Calculated properties

formula; case; functional; remark; result
amorphous indium gallium zinc oxide with an atomic ratio of In:Ga:Zn = 1:4:1; "Ga atom (neighbours O at 1.77, 1.87 and 1.90 Å; H at 1.74 Å; nearest metal Ga at 3.15 Å; 1.74 Å from the defect) at an O vacancy holding one H (charge +1; as H on metal; the missing O was bonded to 1 In and 2 Ga; nearest metals Ga at 1.8 Å, Ga at 1.9 Å, In at 2.4 Å, Ga at 3.2 Å and Ga at 3.5 Å)"; LAK ΔSCF on r2SCAN geometries; "not checked against measurements; a learned potential made the glass; without the cell's charged background, about 0.2 eV higher per unit of positive charge"; Ga 2p BE shift vs. mean Ga BE of the defect-free film 0.35 eV
amorphous oxide of In and Ga in the atomic ratio 1:5; "Ga atom (with a share of the trapped electrons; neighbours O at 1.86, 1.95 and 1.97 Å; nearest metal In at 2.62 Å; 1.04 Å from the defect) at an O vacancy (charge 0; the missing O was bonded to 2 In and 2 Ga; nearest metals Ga at 1.0 Å, Ga at 2.2 Å, In at 2.2 Å, In at 2.8 Å and Ga at 3.2 Å)"; HSE06 ΔSCF on r2SCAN geometries; "not checked against measurements; a learned potential made the glass"; Ga 2p BE shift vs. mean Ga BE of the defect-free film -0.27 eV
amorphous indium gallium zinc oxide with an atomic ratio of In:Ga:Zn = 2:3:1; "Ga atom (with a share of the trapped electrons; neighbours O at 1.86, 1.92, 2.01 and 2.35 Å; nearest metal In at 2.76 Å; 3.54 Å from the defect) at an O vacancy holding one H (charge -1; as H on metal; the missing O was bonded to 2 In, 1 Ga and 1 Zn; nearest metals In at 2.1 Å, Zn at 2.1 Å, Ga at 2.3 Å, In at 2.9 Å and Ga at 3.4 Å)"; r2SCAN ΔSCF; "not checked against measurements; a learned potential made the glass; it may ionize in a larger cell; metals trap two of the electrons, and in HSE06 such forms are almost never as stable as charge +1; without the cell's charged background, about 0.2 eV higher per unit of positive charge"; Ga 2p BE shift vs. mean Ga BE of the defect-free film -0.45 eV
amorphous oxide of Ga and Zn in the atomic ratio 2:1; "Ga atom (neighbours O at 1.88, 1.93, 1.96 and 2.00 Å; H at 1.72 and 1.91 Å; nearest metal Zn at 2.97 Å; 1.7 Å from the defect) at an O vacancy holding two H (charge 0; as two H on metals; the missing O was bonded to 2 Ga and 1 Zn; nearest metals Ga at 1.7 Å, Zn at 1.8 Å, Ga at 2.1 Å, Ga at 3.0 Å and Ga at 3.3 Å)"; HSE06 ΔSCF on r2SCAN geometries; "not checked against measurements; a learned potential made the glass"; Ga 2p BE shift vs. mean Ga BE of the defect-free film -0.26 eV
amorphous In-Ga-Zn oxide (In:Ga:Zn = 1:3:6); "Ga atom (neighbours O at 1.85, 1.89, 1.89 and 1.91 Å; nearest metal Ga at 2.95 Å), defect-free, quenched sample 6"; LAK ΔSCF on r2SCAN geometries; "not checked against measurements; a learned potential made the glass"; Ga 2p BE shift vs. mean Ga BE of the defect-free film 0.41 eV
amorphous InGaZnO4 of low density (5.53 g/cm³); "Ga atom (neighbours O at 1.85, 1.87, 1.91, 1.97 and 2.10 Å; nearest metal Zn at 2.71 Å; 2.73 Å from the defect) at interstitial H (charge +1; as a hydroxyl; nearest metals Zn at 2.4 Å, Ga at 2.7 Å, Zn at 2.8 Å, Ga at 2.8 Å and Zn at 2.9 Å)"; r2SCAN ΔSCF; "not checked against measurements; a learned potential made the glass; without the cell's charged background, about 0.2 eV higher per unit of positive charge"; Ga 2p BE shift vs. mean Ga BE of the defect-free film 0.12 eV
amorphous Ga2O3; "Ga atom (with a share of the trapped electrons; neighbours O at 1.89, 2.03, 2.04 and 2.10 Å; nearest metal Ga at 2.42 Å; 3.63 Å from the defect) at an O vacancy holding one H (charge -1; as H on metal; the missing O was bonded to 3 Ga; nearest metals Ga at 1.9 Å, Ga at 2.0 Å, Ga at 2.2 Å, Ga at 3.0 Å and Ga at 3.2 Å)"; r2SCAN ΔSCF; "not checked against measurements; a learned potential made the glass; metals trap two of the electrons; without the cell's charged background, about 0.2 eV higher per unit of positive charge"; Ga 2p BE shift vs. mean Ga BE of the defect-free film -1.10 eV
gallium arsenide; complex of Se replacing As and an interstitial H atom, charge 0, atom: Ga with 1 H at 1.62 Å and 3 As at 2.42 Å, 1.6 Å from the defect; r2SCAN ΔSCF; "such values missed their lab check, which had only other elements; one k-point can split like atoms by about 0.3 eV"; "change in gallium 2p binding energy from its perfect-crystal value -0.45 eV; initial-state contribution to the Ga 2p core-level shift relative to the perfect crystal -0.43 eV; final-state contribution to the Ga 2p core-level shift relative to the perfect crystal -0.02 eV"